Simulation summary

Zn₂HgBe₃Te₆ (P3m1) was studied in AK13, where its hole effective mass (harmonic mean over directions) equals 0.530 m₀.
Sr3Se2Te (P-3m1) was studied in GLLB-SC, where its hole effective mass (harmonic mean over directions) equals 0.574 m₀.
Within DFT-r2SCAN, CuIn2PS2 (I-4m2) (remark: doubtful: the gap is so narrow that the bands may be inverted) is found to have a hole effective mass (harmonic mean over directions) of 0.172 m₀.
Fr2TlInCl6 (Fm-3m) was studied in HLE16, where its hole effective mass (harmonic mean over directions) equals 0.974 m₀.
Within DFT-PBEsol, Mg₄Cd₂S₃Se₃ (P3m1) is found to have a hole effective mass (harmonic mean over directions) of 0.417 m₀, a Hill-averaged shear modulus G_H of 16.16 GPa, a polycrystalline Young's modulus (Hill) of 43.99 GPa, an elastic modulus C11 of 76.74 GPa and an elastic modulus C12 of 45.49 GPa.
Within AM05, CdB₂ZrS₃O₃ (P1) (remark: doubtful) is found to have a hole effective mass (harmonic mean over directions) of 2.179 m₀.
Na₂KAs (Pmmn) was studied in DFT-r2SCAN (remark: doubtful), where its hole effective mass (harmonic mean over directions) equals 0.330 m₀.
Within MS0, magnesium hafnate (R3̄) (remark: doubtful) is found to have a hole effective mass (harmonic mean over directions) of 2.136 m₀.
Within DFT-r2SCAN, BiZnMgK₃O₆ (C2) (remark: doubtful) is found to have a hole effective mass (harmonic mean over directions) of 2.716 m₀.
Within DFT-r2SCAN, Mg₃Be₃S₅Te (P3m1) is found to have a hole effective mass (harmonic mean over directions) of 0.388 m₀.
MgRbP (P4/nmm) was studied in PBEsol+D3, where its hole effective mass (harmonic mean over directions) equals 0.700 m₀.
Within HISS, NaLi3Be2Te3S (Cm) is found to have a hole effective mass (harmonic mean over directions) of 0.538 m₀ and a highest Gamma-point phonon wavenumber of the calculated cell of 567.1 1/cm.
Al₅P₃As₂ (Imm2) was studied in WC, where its hole effective mass (harmonic mean over directions) equals 0.326 m₀.
Zn₂CdHgSe₄ (Pmm2) was studied in TASK, where its hole effective mass (harmonic mean over directions) equals 0.312 m₀.
ScSr₂O₃Cl (P4/nmm) was studied in DFT-PBEsol, where its hole effective mass (harmonic mean over directions) equals 1.697 m₀, its Hill-averaged shear modulus G_H equals 46.26 GPa, its polycrystalline Young's modulus (Hill) equals 116.4 GPa, its elastic modulus C11 equals 158.3 GPa and its elastic modulus C12 equals 70.28 GPa.
Within DFT-PBEsol, SnCa₃Ge₂Te₆ (P1) is found to have a hole effective mass (harmonic mean over directions) of 0.152 m₀, a Hill-averaged shear modulus G_H of 19.93 GPa, a polycrystalline Young's modulus (Hill) of 50.46 GPa, a highest Gamma-point phonon wavenumber of the calculated cell of 186.1 1/cm, a ΔE_mix vs. Pm CaGeTe₂ and Pm CaSnTe₂ of 0.806 meV/atom and a ν_H of 0.266.
Within DFT-PBEsol, Be2Ge2P3As (C2) is found to have a hole effective mass (harmonic mean over directions) of 0.242 m₀, a Hill-averaged shear modulus G_H of 62.33 GPa, a polycrystalline Young's modulus (Hill) of 150.6 GPa, a ν_H of 0.208 and a longitudinal wave velocity of the polycrystalline aggregate of 6.617 km/s.
Within N12, Cs₃FrI₄ (Cmmm) (remark: doubtful) is found to have a hole effective mass (harmonic mean over directions) of 1.352 m₀.
Be₂Cd₂STe₃ (P3m1) was studied in r2SCAN+SOC, where its hole effective mass (harmonic mean over directions) equals 0.277 m₀.
Within DFT-r2SCAN, GaMn₂AgTe₄ (I4̄2m) is found to have a hole effective mass (harmonic mean over directions) of 0.650 m₀ and a max. atomic spin moment m_s of 4.440 Bohr magnetons.
Hg₂ZnMg₃O₆ (Pm) was studied in r2SCAN+D3(BJ)-ATM (remark: doubtful), where its hole effective mass (harmonic mean over directions) equals 1.979 m₀.
Within r2SCAN+D3(BJ), FrLuS2 (P63/mmc) is found to have a hole effective mass (harmonic mean over directions) of 0.656 m₀.
Within r2SCAN+D3(BJ), TlHSe (P1̄) is found to have a hole effective mass (harmonic mean over directions) of 1.920 m₀.
Within DFT (LDA), Na2MoOBr5 (I4mm) (remark: not the ground state; doubtful: the gap is so narrow that the bands may be inverted) is found to have a hole effective mass (harmonic mean over directions) of 1.846 m₀.
cadmium metaborate (Cccm) was studied in r2SCAN+D3(BJ) (remark: doubtful), where its hole effective mass (harmonic mean over directions) equals 1.699 m₀.
Within DFT-r2SCAN, LiSc2BiO6 (R3) (remark: doubtful) is found to have a hole effective mass (harmonic mean over directions) of 2.349 m₀.
Within AM05, PbZr₂Ca₂GeO₁₀ (P1) (remark: doubtful) is found to have a hole effective mass (harmonic mean over directions) of 3.196 m₀.
Within DFT-PBEsol, MgBaN₁₂ (F222) (remark: doubtful) is found to have a hole effective mass (harmonic mean over directions) of 1.934 m₀.
Zr₂SrCa₂O₇ (I4/mmm) was studied in AM05, where its hole effective mass (harmonic mean over directions) equals 1.359 m₀.
Ba₄SiGeO₈ (Pmn2₁) was studied in r2SCAN-L (remark: doubtful), where its hole effective mass (harmonic mean over directions) equals 3.651 m₀.
Within DFT-r2SCAN, Cu₂S₃ (Fdd2) (remark: doubtful) is found to have a hole effective mass (harmonic mean over directions) of 0.835 m₀.
SnZn₂Se₄ (P4̄2m) was studied in DFT-PBEsol, where its hole effective mass (harmonic mean over directions) equals 0.194 m₀, its Hill-averaged shear modulus G_H equals 23.33 GPa, its polycrystalline Young's modulus (Hill) equals 59.12 GPa, its elastic modulus C11 equals 59.96 GPa, its elastic modulus C12 equals 28.12 GPa and its elastic modulus C13 equals 35.58 GPa.